Crystal; Symmetry; Functional; Result
Pd-Cu-Al compound Pd₆Cu₂Al; Fmmm; DFT (r2SCAN); "elastic constant C11 244 GPa; elastic constant C12 163 GPa; elastic constant C13 115 GPa; elastic constant C22 201 GPa; elastic constant C23 167 GPa; elastic constant C33 245 GPa"
Mg-Ni-Zn compound Mg₂NiZn₂; C2/c; DFT (r2SCAN); "elastic constant C11 126 GPa; elastic constant C12 43.8 GPa; elastic constant C13 68.2 GPa; elastic constant C22 109 GPa; elastic constant C23 57.2 GPa; elastic constant C33 96.7 GPa"
MnGa4; Im-3m; DFT (r2SCAN); "elastic constant C11 168 GPa; elastic constant C12 49.1 GPa; elastic constant C44 71.6 GPa"
calcium bismuth arsenide Ca₈Bi₅As; I-4; r2SCAN+rVV10; "elastic constant C11 79.0 GPa; elastic constant C12 18.8 GPa; elastic constant C13 23.6 GPa; elastic constant C33 70.0 GPa; elastic constant C44 12.2 GPa; elastic constant C66 18.1 GPa"
manganese niobium oxide MnNb₃O₈; Cm; r2SCAN+U; "elastic constant C44 30.4 GPa; elastic constant C55 32.6 GPa; elastic constant C66 38.9 GPa; elastic constant C15 1.7 GPa; elastic constant C25 -2.3 GPa; elastic constant C35 8.6 GPa"
strontium nickel silicide SrNi₅Si₂; Immm; DFT (r2SCAN); "elastic constant C11 173 GPa; elastic constant C12 85.6 GPa; elastic constant C13 67.2 GPa; elastic constant C22 263 GPa; elastic constant C23 59.3 GPa; elastic constant C33 183 GPa"
AgSnAsSe₃; P2₁/m; r2SCAN+rVV10; "elastic constant C44 19.8 GPa; elastic constant C55 12.0 GPa; elastic constant C66 35.9 GPa; elastic constant C15 -10.7 GPa; elastic constant C25 -3.5 GPa; elastic constant C35 -6.4 GPa"
nickel manganese oxide Ni₂Mn₃O₈; C2/m; r2SCAN+U; "elastic constant C44 117 GPa; elastic constant C55 56.5 GPa; elastic constant C66 59.9 GPa; elastic constant C15 41.5 GPa; elastic constant C25 5.5 GPa; elastic constant C35 7.3 GPa"
Ba-Ni-Au compound Ba₈NiAu₃; C222; DFT (r2SCAN); "elastic constant C11 23.5 GPa; elastic constant C12 7.8 GPa; elastic constant C13 11.6 GPa; elastic constant C22 19.5 GPa; elastic constant C23 8.2 GPa; elastic constant C33 30.0 GPa"
lanthanum aluminum antimonide La₆AlSb₂; P-62m; r2SCAN+rVV10; "elastic constant C11 81.3 GPa; elastic constant C12 37.8 GPa; elastic constant C13 30.4 GPa; elastic constant C33 69.9 GPa; elastic constant C44 29.1 GPa"
Ba-Rh-Pt-Au compound Ba₆RhPt₂Au; R3; DFT (r2SCAN); "elastic constant C11 37.8 GPa; elastic constant C12 20.1 GPa; elastic constant C13 19.3 GPa; elastic constant C33 38.5 GPa; elastic constant C44 12.6 GPa; elastic constant C14 -1.0 GPa"
(H₃O)₂ZrF₆; C2/c; r2SCAN+rVV10; "elastic constant C44 18.0 GPa; elastic constant C55 33.5 GPa; elastic constant C66 19.0 GPa; elastic constant C15 20.0 GPa; elastic constant C25 11.9 GPa; elastic constant C35 -10.9 GPa"
SrLaTa2O3N3; P1; DFT (r2SCAN); "elastic constant C11 312 GPa; elastic constant C12 89.2 GPa; elastic constant C13 135 GPa; elastic constant C22 300 GPa; elastic constant C23 132 GPa; elastic constant C33 204 GPa"
Ti-Mn compound Ti₅Mn₇; P-3m1; DFT (r2SCAN); "elastic constant C11 172 GPa; elastic constant C12 7.4 GPa; elastic constant C13 5.6 GPa; elastic constant C33 182 GPa; elastic constant C44 51.9 GPa; elastic constant C14 -6.7 GPa"
Ta-Rh compound Ta₄Rh; I4/m; DFT (r2SCAN); "elastic constant C11 320 GPa; elastic constant C12 181 GPa; elastic constant C13 174 GPa; elastic constant C33 320 GPa; elastic constant C44 70.8 GPa; elastic constant C66 87.4 GPa"
Ba₃Ge₄P₆; P2₁/m; r2SCAN+rVV10; "elastic constant C11 116 GPa; elastic constant C12 19.3 GPa; elastic constant C13 42.8 GPa; elastic constant C22 77.6 GPa; elastic constant C23 29.2 GPa; elastic constant C33 107 GPa"
Ba-Au-Bi compound Ba₂Au₂Bi; Immm; r2SCAN+rVV10; "elastic constant C44 12.1 GPa; elastic constant C55 27.7 GPa; elastic constant C66 19.7 GPa"
silver tin diselenide; R-3m; DFT (r2SCAN); "elastic constant C11 107 GPa; elastic constant C12 46.7 GPa; elastic constant C13 51.4 GPa; elastic constant C33 91.6 GPa; elastic constant C44 30.9 GPa; elastic constant C14 8.0 GPa"
sodium manganese vanadium oxide NaMnVO₄; Pnma; r2SCAN+U; "elastic constant C44 20.3 GPa; elastic constant C55 46.2 GPa; elastic constant C66 34.6 GPa"
tellurium trioxide; Pnna; DFT (r2SCAN); "elastic constant C11 222 GPa; elastic constant C12 24.6 GPa; elastic constant C13 93.8 GPa; elastic constant C22 97.5 GPa; elastic constant C23 55.0 GPa; elastic constant C33 210 GPa"
ruthenium monoboride; Immm; DFT (r2SCAN); "elastic constant C44 151 GPa; elastic constant C55 88.3 GPa; elastic constant C66 170 GPa"
La4As3Te; Pmmm; r2SCAN+rVV10; "elastic constant C44 27.3 GPa; elastic constant C55 72.0 GPa; elastic constant C66 27.2 GPa"
Sn₂GeSi; I-42d; DFT (r2SCAN); "elastic constant C11 96.9 GPa; elastic constant C12 40.1 GPa; elastic constant C13 40.3 GPa; elastic constant C33 96.9 GPa; elastic constant C44 49.0 GPa; elastic constant C66 48.9 GPa"
Fe-Pt-Ag compound FePt₄Ag; P4/mmm; DFT (r2SCAN); "elastic constant C11 373 GPa; elastic constant C12 118 GPa; elastic constant C13 167 GPa; elastic constant C33 278 GPa; elastic constant C44 70.5 GPa; elastic constant C66 35.1 GPa"
BaNi2Sn; Pmmn; DFT (r2SCAN); "elastic constant C44 9.9 GPa; elastic constant C55 17.1 GPa; elastic constant C66 28.2 GPa"
lanthanum iridium silicide La₂IrSi₃; Fmmm; DFT (r2SCAN); "elastic constant C44 44.0 GPa; elastic constant C55 75.2 GPa; elastic constant C66 44.7 GPa"
strontium scandium molybdenum oxide Sr₂ScMoO₆; C2/m; r2SCAN+U; "elastic constant C44 31.8 GPa; elastic constant C55 101 GPa; elastic constant C66 34.8 GPa; elastic constant C15 17.4 GPa; elastic constant C25 -19.1 GPa; elastic constant C35 -16.5 GPa"
Hf₄C₂SbAs; P-6m2; DFT (r2SCAN); "elastic constant C11 219 GPa; elastic constant C12 139 GPa; elastic constant C13 123 GPa; elastic constant C33 282 GPa; elastic constant C44 125 GPa"
Ba-Mg-Ga compound BaMg₄Ga; Pmma; DFT (r2SCAN); "elastic constant C44 28.0 GPa; elastic constant C55 10.4 GPa; elastic constant C66 40.4 GPa"
In2Te5; C2/m; r2SCAN+rVV10; "elastic constant C44 15.9 GPa; elastic constant C55 11.7 GPa; elastic constant C66 12.3 GPa; elastic constant C15 1.6 GPa; elastic constant C25 -3.1 GPa; elastic constant C35 5.5 GPa"
iron scandium oxide Fe₂Sc₂O₇; Fd-3m; r2SCAN+U; "elastic constant C11 362 GPa; elastic constant C12 126 GPa; elastic constant C44 50.6 GPa"
Ca-Ag-In compound CaAgIn₂; Cmcm; DFT (r2SCAN); "elastic constant C11 101 GPa; elastic constant C12 31.3 GPa; elastic constant C13 41.2 GPa; elastic constant C22 98.1 GPa; elastic constant C23 30.2 GPa; elastic constant C33 94.2 GPa"